HSE06 on r²SCAN geometries gives an H atom (neighbours Ga at 1.71 Å (which has 3 O), In at 1.99 Å (5 O); nearest O at 2.65 and 2.70 Å) at an O vacancy holding one H (charge 0; as H on metal; the missing O was bonded to 1 In and 2 Ga; nearest metals Ga at 1.6 Å, Ga at 1.9 Å, In at 2.5 Å, Zn at 3.3 Å and In at 3.5 Å) in non-crystalline In–Ga–Zn oxide with [In]:[Ga]:[Zn] = 1:3:2 (remark: a learned potential made the glass; it may ionize in a larger cell; this form is never the stable one in HSE06) a s contribution to the local spin moment in the PAW sphere of 0.038 electrons.
r2SCAN gives the Σ35 (513)[11-2] symmetric tilt grain boundary in fcc Au (remark: not checked against measurements) a work of separation, W_sep of 1.77 J/m2.